* a-Sr0.6Sm0.4O1.2 in contact with GaN: DFT (r2SCAN) (remark: a learned potential made the glass) gate insulator density ρ_ins 5.257 g/cm³, electronic dielectric constant of the gate insulator 3.505
* Pm-3m Ti3AlN(111) on P-3m1 Sb2Te(0001): r²SCAN+rVV10 work of separation per unit area 1.81 J/m2, minimum atom–atom distance between film and substrate 2.62 Å, ΔΦ (Ti3AlN relative to Sb2Te) 0.25 eV
* HfO2 (110) (Pca21)/Cs2ZrCl6 (110) (Fm-3m) interface: r²SCAN+rVV10 work of separation per unit area 0.43 J/m2, minimum atom–atom distance between film and substrate 2.60 Å, potential step due to the interface dipole -0.16 eV
* HfSiO4 (101) (I41/amd)/OsAl2 (101) (I4/mmm) junction: r²SCAN+rVV10 with HSE06 band edges valence band offset (HfSiO4 relative to OsAl2) -4.43 eV, conduction band offset (HfSiO4 relative to OsAl2) 1.83 eV
* crystalline Zr3Mo electrode on a-HfO2, with 2 interfacial O atoms per nm²: DFT (r2SCAN) (remark: a learned potential made the glass) work function of the separated electrode 3.746 eV, unrelaxed work of separation 3.521 J/m2
* TaSe2 contact to 1L-MoSe2: r²SCAN+rVV10 with HSE06 band edges (remark: this method failed a lab check: a barrier's change between two contacts, against spectra) n-type Schottky barrier 1.586 eV, p-type Schottky barrier 0.219 eV
* largely disordered Hf3Pt electrode on a-HfO2, with 7 interfacial O atoms per nm²: DFT (r2SCAN) (remark: a learned potential made the glass; this method failed its lab check) EWF 3.538 eV
* CaF2 (110) (Fm-3m)/IrO2 (100) (P42/mnm) interface: r²SCAN+rVV10 (remark: this method missed its lab check) film ε_∞,zz (z along the surface normal) 2.21